Relaxed structures from a DFT study of these cases:
- C on O's site with added H near the interface of amorphous HfO2 on amorphous InGaZnO4
- C on O's site near the interface of amorphous HfO2 on amorphous InGaZnO4

They can include metastable forms and reference structures, such as a clean host or a free molecule. Learned potentials proposed many of the starting structures, and made any amorphous part.

A periodic cell (CGa20HHf40In20O159Zn20, charge +5), relaxed in HSE06:
261
Lattice="11 0 0 0 11 0 0 0 26.3517" pbc="T T T"
O 7.846 1.16 0.054
O 5.939 8.504 0.122
In 1.637 9.474 0.145
O 5.196 0.138 0.429
Ga 0.758 4.447 0.544
O 3.336 8.347 0.535
O 10.25 5.712 0.724
In 9.595 2.125 0.833
Zn 5.136 2.059 0.97
O 0.054 8.073 1.086
O 4.246 5.009 1.378
O 7.186 5.662 1.52
O 7.637 9.826 1.505
Zn 6.893 7.689 1.659
O 0.685 2.85 1.808
O 1.639 5.525 1.795
In 4.746 9.674 1.788
In 9.676 9.657 1.8
O 0.705 10.378 1.797
Zn 7.188 0.673 2.018
In 1.884 1.095 1.955
In 3.401 6.814 1.994
Ga 8.954 5.611 2.076
O 3.651 2.147 2.29
Zn 5.892 4.431 2.286
O 6.445 2.551 2.397
Zn 2.981 3.951 2.434
Ga 0.493 6.857 2.414
O 8.692 7.502 2.438
O 9.198 3.784 2.45
O 9.152 1.008 2.669
O 5.106 7.818 2.776
O 3.142 10.48 2.842
O 1.883 7.837 3.102
O 5.835 10.882 3.362
Zn 8.01 2.668 3.543
Ga 1.539 9.646 3.537
In 0.03 3.84 3.593
O 10.363 5.963 3.62
Zn 4.255 0.99 3.829
O 10.328 9.386 3.883
O 5.741 5.175 4.049
O 1.146 0.575 4.104
O 2.002 3.95 4.113
In 9.14 7.77 4.46
In 10.126 0.477 4.588
In 5.504 7.131 4.723
O 7.148 8.444 4.773
Ga 6.776 10.229 4.768
O 10.254 2.685 5.111
O 3.492 6.403 5.211
O 8.174 0.355 5.311
O 7.564 3.249 5.355
O 2.027 9.292 5.361
O 3.767 1.305 5.646
Ga 6.198 4.402 5.603
In 2.801 4.515 5.821
In 2.002 0.349 6.061
Ga 2.806 7.83 6.108
Ga 9.108 3.243 6.377
O 6.68 6.061 6.396
O 5.977 10.701 6.373
O 4.664 3.95 6.523
O 9.505 7.476 6.489
O 10.996 10.735 6.561
O 4.606 8.195 6.731
Zn 0.129 8.658 6.917
Ga 7.514 0.669 7.05
O 1.66 2.456 7.036
Zn 4.585 2.096 7.176
Ga 8.308 6.375 7.334
O 1.592 7.426 7.387
Ga 4.74 9.907 7.431
O 1.48 4.517 7.612
O 8.768 4.606 7.623
O 9.067 1.926 7.689
H 4.489 4.804 7.729
C 1.155 3.267 7.833
Zn 5.46 6.83 7.826
O 3.021 10.455 7.766
O 6.457 1.971 7.867
O 8.352 10.392 8.143
In 10.224 0.201 8.402
O 4.345 5.407 8.534
Zn 1.431 6.192 8.827
O 7.243 7.099 8.768
O 0.378 9.405 8.878
O 5.62 10.096 9.031
In 7.873 3.204 9.064
O 4.154 2.435 9.236
Ga 2.223 9.726 9.278
In 7.47 9.097 9.397
O 10.518 6.683 9.516
Zn 5.691 1.067 9.552
Zn 0.136 2.802 9.551
Ga 4.565 4.111 9.858
O 3.501 8.542 9.938
O 6.395 4.403 10.195
O 10.184 0.982 10.328
Ga 10.729 8.367 10.273
O 1.971 0.126 10.384
O 9.534 3.714 10.37
O 7.257 1.789 10.514
O 2.329 5.845 10.514
Ga 9.842 5.529 10.743
O 9.108 9.108 10.8
O 1.484 2.815 10.901
In 6.591 6.471 10.853
Ga 4.763 9.61 10.913
In 3.222 1.593 11.139
O 6.342 8.571 11.064
O 4.914 0.407 11.225
O 1.234 8.352 11.332
Ga 2.945 7.415 11.437
In 8.525 0.512 11.537
O 3.866 3.839 11.604
Ga 1.86 4.436 11.636
Zn 0.608 0.376 11.656
O 8.396 6.076 11.658
O 4.703 6.537 11.826
Zn 6.805 3.066 11.961
O 0.078 5.05 12.026
In 9.985 3.211 12.575
O 3.933 9.007 12.551
O 10.758 9.941 12.787
Ga 4.529 5.043 12.858
In 8.808 8.641 12.946
O 8.237 2.124 12.967
O 2.848 0.951 13.168
O 0.16 1.658 13.155
O 6.221 4.378 13.195
Ga 0.915 8.482 13.179
O 7.926 10.54 13.217
O 2.134 6.843 13.323
Zn 5.516 8.129 13.324
O 1.797 4.056 13.497
O 10.445 7.395 13.493
O 7.259 7.523 13.575
Zn 7.865 5.708 13.674
O 9.555 4.596 14.046
Zn 3.407 10.274 14.046
Hf 0.357 5.667 14.147
Zn 10.669 0.067 14.269
Hf 1.903 2.237 14.373
O 4.242 5.492 14.61
O 1.84 8.94 14.75
Hf 7.73 1.007 14.838
O 5.993 2.294 15.173
Hf 3.046 7.192 15.232
O 4.791 8.182 15.157
Hf 5.618 4.237 15.449
O 9.322 0.07 15.584
O 1.049 0.422 15.618
O 7.308 5.231 15.571
O 3.359 2.763 15.727
O 8.853 2.503 15.773
O 0.626 2.92 15.775
O 1.73 5.691 15.786
O 10.288 6.08 15.881
O 3.869 10.637 15.898
O 6.446 10.892 15.89
Hf 9.117 4.459 16.219
Hf 4.771 1.271 16.519
Hf 5.754 9.134 16.699
Hf 10.434 1.459 16.773
Hf 1.213 9.722 16.785
O 7.446 8.134 16.925
O 2.366 7.892 17.071
O 10.754 8.281 17.152
Hf 1.933 3.466 17.354
O 5.417 4.438 17.376
Hf 0.606 6.443 17.431
O 10.847 4.274 17.578
O 5.003 7.489 17.84
O 10.571 10.675 17.862
O 8.248 4.774 17.971
O 5.961 1.584 18.077
Hf 8.988 8.826 18.125
O 3.521 2.352 18.204
Hf 6.682 6.232 18.182
O 2.375 10.312 18.223
O 1.08 1.937 18.287
O 9.352 2.029 18.355
O 2.084 5.218 18.5
O 5.123 10.006 18.489
O 7.985 10.473 18.62
Hf 3.536 8.562 18.971
Hf 5.237 3.307 19.153
O 8.077 7.297 19.209
Hf 9.803 3.871 19.31
O 10.578 6.14 19.272
Hf 2.572 0.9 19.573
O 1.648 7.835 19.634
Hf 6.311 0.311 19.737
Hf 9.619 0.471 19.659
O 5.819 5.42 19.748
O 9.965 8.925 19.966
O 6.838 2.65 20.189
O 4.557 1.36 20.313
Hf 1.362 5.819 20.352
O 0.515 0.231 20.533
O 8.629 4.891 20.542
O 0.449 4.058 20.635
O 4.236 7.691 20.633
O 2.959 10.016 20.552
O 9.714 2.264 20.742
O 4.115 3.932 20.729
Hf 9.251 6.814 20.873
O 8.058 0.275 20.956
Hf 0.772 9.179 20.998
O 2.259 2.061 21.241
O 5.95 9.988 21.412
Hf 4.626 5.808 21.538
Hf 7.492 3.687 21.747
O 0.158 7.063 21.72
Hf 0.391 2.258 21.816
O 7.894 7.915 21.897
O 2.525 5.998 21.977
Hf 4.089 2.411 22.222
Hf 4.128 9.361 22.173
O 6.415 5.308 22.355
Hf 7.828 9.894 22.403
O 10.011 9.635 22.521
O 2.05 8.732 22.557
O 4.008 0.356 22.769
O 8.87 5.705 22.85
O 6.107 2.538 22.853
O 5.025 7.475 23.066
O 8.688 2.913 23.175
O 4.083 4.355 23.155
O 0.597 0.873 23.411
O 0.398 3.447 23.446
Hf 1.536 7.011 23.437
Hf 7.188 6.85 23.482
O 8.461 0.177 24.005
O 7.061 8.864 24.098
O 3.186 2.223 24.203
Hf 9.697 4.42 24.199
Hf 10.352 10.491 24.306
O 3.89 9.457 24.396
O 6.094 0.38 24.517
Hf 7.241 2.09 24.533
O 0.039 6.093 24.516
Hf 4.114 0.426 24.802
O 2.951 6.457 24.83
O 0.575 8.709 24.839
Hf 1.181 2.123 24.958
Hf 4 4.362 25.07
O 5.574 5.894 25.113
Hf 4.543 7.702 25.122
O 8.332 6.601 25.209
O 8.153 3.754 25.43
O 5.438 2.978 25.631
O 10.652 3.382 25.825
Hf 10.092 7.38 25.755
O 9.243 9.339 25.823
Hf 7.218 10.117 25.758
O 10.792 0.831 25.877
O 2.196 3.803 25.91
Zn 7.071 5.161 26.047
O 2.39 0.491 26.092

A periodic cell (CGa20HHf40In20O159Zn20, charge +4, net moment 1 μB), relaxed in HSE06:
261
Lattice="11 0 0 0 11 0 0 0 26.3517" pbc="T T T"
O 7.784 1.098 0.058
O 6.018 8.436 0.122
In 1.732 9.358 0.209
O 5.201 0.028 0.413
Ga 0.82 4.462 0.654
O 3.424 8.241 0.67
In 9.433 2.229 0.777
Zn 5.329 1.946 0.875
O 4.406 5.146 0.853
O 10.367 5.73 0.861
O 0.163 8.07 1.105
O 7.66 9.815 1.535
O 7.228 5.622 1.629
Zn 7.014 7.689 1.646
In 4.776 9.613 1.827
O 0.758 10.356 1.838
In 1.884 1.085 1.91
Zn 3.176 3.913 1.895
In 9.713 9.647 1.854
O 3.706 2.092 2.049
O 0.953 2.998 2.025
O 1.792 5.489 1.953
Zn 7.286 0.658 2.066
Zn 5.863 4.389 2.233
Ga 9.005 5.621 2.202
O 6.564 2.569 2.295
In 3.588 6.685 2.27
Ga 0.587 6.859 2.436
O 8.809 7.556 2.419
O 9.252 3.758 2.472
O 9.227 0.986 2.645
O 5.327 7.803 2.802
O 3.192 10.485 2.91
O 1.931 7.868 3.155
O 4.34 4.754 3.395
O 5.871 10.964 3.361
Zn 4.279 1.094 3.64
O 10.441 5.967 3.628
Ga 1.541 9.655 3.551
Zn 8.053 2.7 3.657
In 0.083 3.901 3.673
O 10.382 9.411 3.96
O 1.208 0.71 4.094
In 9.127 7.702 4.535
In 10.184 0.52 4.596
O 7.594 6.1 4.694
In 5.805 7.283 4.775
Ga 6.854 10.444 4.791
O 3.734 6.808 4.886
O 7.283 8.721 4.97
O 9.966 2.814 5.051
O 1.604 4.271 5.126
O 6.927 3.111 5.207
O 8.24 0.551 5.344
In 3.746 4.745 5.321
O 3.739 1.864 5.367
O 2.016 9.402 5.438
Ga 7.171 4.766 5.845
In 2.172 0.515 5.979
Zn 5.464 2.11 6.115
Ga 2.982 7.955 6.064
O 5.923 0.065 6.286
C 1.514 3.897 6.448
O 5.534 5.387 6.412
H 1.467 2.792 6.526
O 9.835 7.668 6.522
O 0.147 0.073 6.583
Ga 9.832 3.487 6.726
O 4.772 8.329 6.728
Zn 0.392 8.883 6.787
Ga 7.726 0.875 7.118
O 0.397 4.407 7.127
O 2.628 4.372 7.1
O 8.534 4.828 7.254
O 1.836 7.472 7.386
Ga 4.91 10.03 7.426
O 3.183 10.647 7.675
O 6.475 2.134 7.802
O 9.155 2.175 7.795
Ga 9.039 6.635 7.775
Zn 5.485 6.782 7.774
O 8.539 10.571 8.131
Zn 1.586 5.797 8.25
In 10.425 0.472 8.515
O 7.386 7.197 8.47
O 0.548 9.483 8.798
O 5.809 10.303 8.958
Zn 1.975 2.085 9.12
In 7.749 3.296 9.086
O 10.271 6.593 9.242
Ga 2.352 9.9 9.186
O 4.57 6.205 9.332
In 7.573 9.163 9.266
Zn 5.481 1.275 9.409
O 3.901 2.646 9.401
Ga 4.263 4.396 9.888
O 3.616 8.794 9.937
O 2.311 5.413 10.076
Ga 10.886 8.295 10.064
O 6.207 4.395 10.21
O 2.077 0.336 10.263
O 7.095 1.841 10.425
O 10.033 0.905 10.478
O 9.133 3.866 10.519
Ga 3.113 7.101 10.603
O 9.252 8.936 10.594
Ga 9.68 5.599 10.746
In 6.345 6.513 10.717
O 1.44 2.685 10.91
O 6.42 8.623 10.94
O 1.367 7.884 11.077
Ga 4.871 9.7 11.085
O 4.922 0.528 11.158
In 8.291 0.554 11.459
In 3.322 1.714 11.516
Zn 0.599 0.496 11.581
Ga 1.692 4.345 11.609
O 8.253 6.381 11.552
O 3.689 3.976 11.776
Zn 6.704 3.198 11.881
O 0.014 5.123 11.896
O 4.496 6.681 11.87
In 9.836 3.149 12.448
In 8.725 8.401 12.614
O 0.161 9.85 12.574
O 4.29 9.355 12.799
Ga 4.427 5.209 12.944
O 7.971 2.091 12.951
Ga 1.06 8.278 12.997
O 7.967 10.383 13.058
O 10.877 1.555 13.177
O 6.149 4.505 13.183
O 2.71 0.98 13.321
O 2.047 6.666 13.437
O 10.436 7.383 13.378
O 1.429 3.91 13.507
Zn 5.627 8.338 13.616
Zn 7.809 5.713 13.734
O 7.267 7.536 13.727
O 9.46 4.53 13.965
Hf 0.285 5.641 14.135
Zn 10.419 10.732 14.059
Zn 3.323 10.278 14.173
Hf 1.519 2.12 14.468
Hf 7.474 0.916 14.715
O 4.224 5.453 14.736
O 1.863 8.839 14.717
O 5.711 2.235 15.113
Hf 3.001 7.125 15.283
Hf 5.676 4.206 15.445
O 4.747 8.169 15.36
O 9.061 10.891 15.412
O 0.744 0.32 15.53
O 7.377 5.13 15.622
O 6.125 10.79 15.748
O 8.504 2.333 15.757
O 2.954 2.62 15.83
O 1.668 5.633 15.827
O 0.177 2.826 15.875
O 10.229 5.978 15.881
O 3.387 10.696 16.063
Hf 9.195 4.26 16.212
Hf 4.541 1.234 16.54
Hf 10.094 1.194 16.618
Hf 1.314 9.707 16.738
Hf 5.848 9.024 16.841
O 7.522 8.03 16.956
O 2.399 7.843 17.128
O 10.807 8.24 17.138
O 5.422 4.33 17.373
Hf 0.593 6.386 17.445
Hf 1.791 3.362 17.456
O 10.884 4.316 17.653
O 10.486 10.59 17.833
O 5.856 1.474 18.038
O 8.317 4.658 17.968
O 5.093 7.408 17.957
O 3.478 2.291 18.247
Hf 6.756 6.119 18.22
Hf 9.053 8.757 18.155
O 9.355 1.999 18.309
O 2.264 10.237 18.352
O 1.042 1.916 18.532
O 2.099 5.151 18.55
O 5.094 9.933 18.544
O 7.961 10.398 18.578
Hf 3.539 8.496 19.025
Hf 5.209 3.216 19.148
O 8.125 7.209 19.237
Hf 9.824 3.815 19.326
O 10.6 6.116 19.334
Hf 9.655 0.434 19.646
Hf 2.544 0.846 19.65
O 1.675 7.768 19.702
Hf 6.309 0.268 19.75
O 5.872 5.284 19.766
O 9.992 8.901 19.999
O 6.838 2.516 20.142
O 4.546 1.3 20.354
Hf 1.387 5.764 20.382
O 0.501 0.18 20.608
O 8.651 4.822 20.577
O 2.97 9.937 20.616
O 0.439 4.021 20.713
O 4.26 7.614 20.678
O 9.696 2.214 20.752
O 4.133 3.863 20.762
O 8.099 0.186 20.929
Hf 9.279 6.752 20.93
Hf 0.806 9.121 21.044
O 2.252 2.009 21.334
O 5.969 9.959 21.446
Hf 4.667 5.729 21.579
Hf 7.483 3.59 21.699
O 0.193 7.034 21.774
Hf 0.374 2.225 21.856
O 7.89 7.864 21.89
O 2.554 5.928 22.013
Hf 4.166 9.278 22.217
Hf 4.09 2.364 22.269
O 6.492 5.247 22.341
Hf 7.871 9.827 22.41
O 2.087 8.679 22.613
O 10.035 9.579 22.595
O 3.989 0.281 22.816
O 6.126 2.437 22.818
O 8.96 5.729 22.887
O 5.063 7.435 23.102
O 8.658 2.962 23.214
O 4.158 4.316 23.188
O 0.599 0.848 23.47
O 0.379 3.409 23.512
Hf 7.23 6.778 23.533
Hf 1.579 6.954 23.463
O 8.485 0.156 24.021
O 7.172 8.797 24.126
O 3.207 2.186 24.27
Hf 9.709 4.434 24.27
Hf 10.371 10.461 24.366
O 6.096 0.319 24.513
Hf 7.242 2.029 24.518
O 3.924 9.353 24.472
O 0.108 6.05 24.597
Hf 4.105 0.337 24.822
O 3.007 6.373 24.839
O 0.613 8.68 24.888
Hf 1.18 2.107 25.004
O 5.778 5.881 24.996
Hf 4.064 4.339 25.14
Hf 4.592 7.595 25.199
O 8.451 6.434 25.262
O 5.543 2.947 25.577
O 8.248 3.626 25.581
Hf 10.156 7.356 25.815
Hf 7.226 10.067 25.777
O 10.746 0.886 25.932
O 10.74 3.415 25.93
O 9.274 9.299 25.879
O 2.362 0.406 26.097
O 2.274 3.739 26.053
Zn 7.116 5.088 26.131

A periodic cell (CGa20HHf40In20O159Zn20, charge +3), relaxed in HSE06:
261
Lattice="11 0 0 0 11 0 0 0 26.3517" pbc="T T T"
O 7.784 1.098 0.048
O 6.018 8.435 0.117
In 1.731 9.366 0.224
O 5.201 0.032 0.401
Ga 0.813 4.474 0.649
O 3.426 8.244 0.664
In 9.421 2.235 0.782
O 4.4 5.144 0.843
O 10.35 5.726 0.842
Zn 5.318 1.948 0.891
O 0.163 8.068 1.102
O 7.649 9.824 1.53
O 7.222 5.621 1.627
Zn 7.007 7.688 1.649
In 4.786 9.621 1.824
O 0.75 10.366 1.836
In 1.874 1.098 1.924
Zn 3.168 3.921 1.9
O 1.788 5.512 1.936
In 9.707 9.648 1.855
O 0.96 3.018 2.019
Zn 7.283 0.663 2.075
O 3.705 2.102 2.064
Zn 5.866 4.385 2.243
Ga 9.003 5.624 2.198
O 6.591 2.577 2.273
In 3.588 6.693 2.281
Ga 0.591 6.877 2.45
O 8.803 7.558 2.402
O 9.25 3.759 2.468
O 9.226 0.981 2.643
O 5.327 7.812 2.8
O 3.189 10.499 2.867
O 1.935 7.891 3.15
O 4.338 4.766 3.386
O 5.855 10.978 3.36
O 10.434 5.973 3.615
Ga 1.562 9.683 3.566
Zn 4.234 1.079 3.676
Zn 8.061 2.695 3.68
In 0.077 3.901 3.672
O 10.371 9.391 3.933
O 1.21 0.726 4.098
In 9.116 7.703 4.533
In 10.177 0.485 4.601
O 7.584 6.107 4.667
In 5.794 7.298 4.787
Ga 6.837 10.459 4.797
O 3.723 6.819 4.869
O 9.948 2.828 5.046
O 7.277 8.734 4.954
O 1.604 4.321 5.088
O 6.887 3.13 5.188
O 8.22 0.573 5.343
In 3.75 4.756 5.315
O 3.713 1.863 5.391
O 2.094 9.457 5.408
Ga 7.164 4.778 5.831
Ga 2.966 7.973 6.048
In 2.107 0.537 6.068
Zn 5.451 2.093 6.127
O 5.902 0.057 6.284
C 1.5 3.947 6.414
O 5.534 5.419 6.395
H 1.444 2.85 6.491
O 9.803 7.67 6.525
O 0.069 10.945 6.513
Ga 9.829 3.523 6.717
O 4.769 8.319 6.721
Zn 0.336 8.921 6.828
Ga 7.761 0.875 7.143
O 2.613 4.416 7.073
O 0.382 4.472 7.079
O 8.518 4.853 7.236
O 1.792 7.491 7.341
Ga 4.899 10.02 7.43
O 3.183 10.626 7.718
O 6.47 2.119 7.801
O 9.128 2.223 7.777
Ga 9.028 6.639 7.786
Zn 5.474 6.793 7.782
Zn 1.571 5.825 8.238
O 8.614 10.641 8.199
In 10.561 0.659 8.525
O 7.378 7.21 8.489
O 0.559 9.487 8.83
O 5.838 10.3 8.938
Zn 1.849 2.011 9.079
In 7.734 3.294 9.086
O 10.265 6.593 9.249
Ga 2.35 9.896 9.233
O 4.554 6.176 9.317
In 7.611 9.194 9.259
Zn 5.458 1.265 9.4
O 3.861 2.609 9.401
Ga 4.261 4.36 9.866
O 3.639 8.762 9.931
O 2.289 5.415 10.058
Ga 10.891 8.3 10.072
O 6.207 4.402 10.192
O 2.108 0.224 10.436
O 7.057 1.862 10.438
O 9.136 3.868 10.497
O 9.964 0.96 10.561
Ga 3.118 7.081 10.598
O 9.252 8.911 10.617
In 6.356 6.519 10.687
Ga 9.688 5.593 10.756
O 1.444 2.645 10.922
O 6.438 8.624 10.932
O 1.373 7.881 11.093
Ga 4.873 9.674 11.092
O 4.948 0.498 11.16
In 8.211 0.528 11.465
In 3.313 1.668 11.493
Zn 0.539 0.435 11.576
Ga 1.708 4.315 11.577
O 8.249 6.351 11.572
O 3.697 3.978 11.75
Zn 6.695 3.191 11.886
O 0.031 5.088 11.886
O 4.512 6.677 11.857
In 9.856 3.076 12.382
In 8.756 8.411 12.638
O 0.087 9.798 12.604
O 4.312 9.327 12.813
Ga 4.427 5.203 12.924
O 7.973 2.079 12.962
Ga 1.057 8.255 13.001
O 7.923 10.376 13.092
O 10.926 1.537 13.208
O 6.146 4.492 13.18
O 2.814 1.002 13.376
O 2.06 6.654 13.443
O 10.447 7.332 13.371
O 1.484 3.905 13.497
Zn 5.667 8.324 13.615
Zn 7.843 5.69 13.676
O 7.307 7.527 13.751
O 9.492 4.475 13.938
Hf 0.302 5.598 14.112
Zn 10.451 10.738 14.093
Zn 3.357 10.267 14.18
Hf 1.562 2.124 14.449
Hf 7.499 0.906 14.72
O 4.232 5.447 14.722
O 1.872 8.835 14.714
O 5.74 2.231 15.123
Hf 3.009 7.111 15.275
Hf 5.686 4.203 15.427
O 4.758 8.152 15.358
O 9.088 10.891 15.434
O 0.778 0.312 15.55
O 7.395 5.114 15.58
O 8.543 2.326 15.763
O 2.989 2.624 15.841
O 1.686 5.61 15.832
O 6.142 10.789 15.762
O 0.229 2.824 15.879
O 10.245 5.964 15.858
O 3.425 10.669 16.081
Hf 9.195 4.259 16.185
Hf 4.554 1.232 16.535
Hf 10.134 1.203 16.631
Hf 1.322 9.692 16.738
Hf 5.837 9.027 16.837
O 7.515 8.037 16.96
O 2.399 7.832 17.126
O 10.804 8.233 17.132
Hf 1.798 3.362 17.442
O 5.444 4.342 17.366
Hf 0.591 6.375 17.427
O 10.882 4.311 17.649
O 10.484 10.583 17.845
O 8.318 4.669 17.949
O 5.856 1.478 18.043
O 5.087 7.41 17.963
Hf 6.752 6.123 18.22
Hf 9.053 8.762 18.151
O 9.358 1.997 18.316
O 3.48 2.298 18.258
O 2.265 10.23 18.356
O 1.044 1.896 18.5
O 2.096 5.153 18.548
O 5.097 9.931 18.556
O 7.962 10.4 18.59
Hf 3.538 8.496 19.027
Hf 5.211 3.224 19.142
O 8.123 7.215 19.235
Hf 9.815 3.822 19.315
O 10.598 6.118 19.326
Hf 9.647 0.438 19.648
Hf 2.542 0.848 19.643
O 1.676 7.773 19.708
Hf 6.305 0.269 19.753
O 5.865 5.294 19.765
O 9.99 8.893 20.001
O 6.838 2.527 20.141
O 4.546 1.302 20.357
Hf 1.382 5.767 20.373
O 0.496 0.184 20.607
O 8.641 4.83 20.565
O 2.967 9.942 20.62
O 0.433 4.021 20.703
O 4.257 7.619 20.683
O 9.689 2.223 20.755
O 4.132 3.866 20.759
O 8.093 0.194 20.937
Hf 9.277 6.756 20.923
Hf 0.803 9.124 21.045
O 2.247 2.014 21.325
O 5.967 9.959 21.45
Hf 4.662 5.731 21.58
Hf 7.489 3.593 21.701
O 0.188 7.035 21.772
Hf 0.369 2.232 21.854
O 7.891 7.865 21.89
O 2.548 5.928 22.008
Hf 4.163 9.282 22.219
Hf 4.088 2.368 22.266
O 6.488 5.248 22.338
Hf 7.87 9.829 22.413
O 2.083 8.681 22.615
O 10.037 9.581 22.593
O 3.985 0.286 22.815
O 6.124 2.443 22.814
O 8.953 5.72 22.879
O 5.062 7.436 23.102
O 8.656 2.959 23.219
O 4.155 4.319 23.187
O 0.595 0.852 23.466
O 0.372 3.414 23.509
Hf 7.226 6.779 23.531
Hf 1.575 6.954 23.46
O 8.486 0.154 24.019
O 7.172 8.797 24.124
O 3.2 2.191 24.262
Hf 9.702 4.438 24.274
Hf 10.372 10.463 24.369
O 6.096 0.317 24.501
Hf 7.236 2.03 24.519
O 3.929 9.358 24.469
O 0.102 6.055 24.591
Hf 4.104 0.345 24.823
O 3.002 6.377 24.832
O 0.612 8.686 24.893
Hf 1.174 2.108 25.005
O 5.773 5.883 24.992
Hf 4.059 4.337 25.142
Hf 4.586 7.597 25.202
O 8.448 6.434 25.251
O 5.529 2.933 25.574
O 8.236 3.631 25.579
Hf 10.153 7.359 25.816
Hf 7.223 10.071 25.776
O 10.739 0.889 25.927
O 10.733 3.414 25.929
O 9.27 9.3 25.879
O 2.263 3.747 26.04
O 2.358 0.416 26.09
Zn 7.109 5.095 26.133
